Formula & Case & Theory & Remark & Surface stress along the cell's 5.01 Å edge (positive if tensile) [N/m] & Surface stress perpendicular to the cell's 5.01 Å edge (positive if tensile) [N/m] & Magnitude of the shear surface stress along the cell's 5.01 Å edge [N/m] \\
\hline
a free-standing (001) film of 2 cation layers cut from polar orthorhombic (Pca21) HfO2 & polar axis c, with 2 H2O taken up on each face and 1 × (H⁺ taken off on the positive face and H⁺ added on the negative face) per 26 Å² cell & r2SCAN+rVV10 & not checked against measurements & -0.66 & -1.04 & 0.62 \\